First-principles data

When a shorted W(110)/t-Hf0.5Zr0.5O2(100) (P42/nmc)/W(110) capacitor (8 cation planes thick, ordered alloy, clamped to the polar phase's lattice, pseudocubic indices, fourfold axis in the plane along the polar phase's long axis, bcc W strained to fit the film, abrupt single-domain model) is calculated with PBEsol with a finer k-mesh on r2SCAN+rVV10 geometries (remark: not checked against measurements), the energy relative to the same capacitor with a polar film is 59 meV per formula unit.
When a shorted MIM structure with titanium-terminated TiN(111) plates and a (100)-oriented P42/nmc HfO2 dielectric (8 cation planes thick, clamped to the polar phase's lattice, pseudocubic indices, fourfold axis in the plane along the polar phase's long axis, rock-salt TiN strained to fit the film, abrupt single-domain model) is calculated with PBEsol on r2SCAN+rVV10 geometries (remark: not checked against measurements), the energy relative to the same capacitor with a polar film is 40 meV per formula unit and the part of the energy relative to the polar capacitor that comes from the two interfaces and the field is -0.42 J/m².
When a shorted Mo(110)/t-ZrO2(100) (P42/nmc)/Mo(110) capacitor (8 cation planes thick, clamped to the polar phase's lattice, pseudocubic indices, fourfold axis in the plane along the polar phase's long axis, bcc Mo strained to fit the film, abrupt single-domain model) is calculated with PBEsol on r2SCAN+rVV10 geometries (remark: not checked against measurements), the energy relative to the same capacitor with a polar film is 31 meV per formula unit and the part of the energy relative to the polar capacitor that comes from the two interfaces and the field is -0.05 J/m².